{"formula": "Ru (10-14) GB (form 2) + tight-site vacancy", "xc": "r²SCAN", "ΔE_seg per defect [eV]": -2.32, "grain boundary energy per unit area [J/m²]": 2.19, "GB expansion e_GB [angstrom]": 0.293, "specific GB resistivity γ [fΩ m²]": 0.6124}
{"formula": "CHF insertion into H3Ge-GeH3", "xc": "OrbMol (a learned potential, on PBE0 structures)", "insertion barrier height [kJ mol⁻¹]": 13.46, "energy of reaction [kJ mol⁻¹]": -296.31, "singlet–triplet gap of the inserting species [kJ mol⁻¹]": 65.71}
{"formula": "selenium replacing silicon at site 1 (surrounded by 2 Ge and 2 Si) in atomic layer 1 of sample 11 of an amorphous Ti0.50(Si,Ge)0.50 contact on Si0.5Ge0.5", "xc": "HSE06 + SOC", "segregation energy E_seg from the bulk [eV]": -1.41, "ΔSBH for electrons [eV]": -0.299}
{"formula": "Mo Σ5(310) grain boundary co-doped with one C atom in void 1 and one S atom in place of Mo at the roomy site", "xc": "r²SCAN (on a learned potential's structure)", "specific GB resistivity γ [fΩ m²]": 1.637}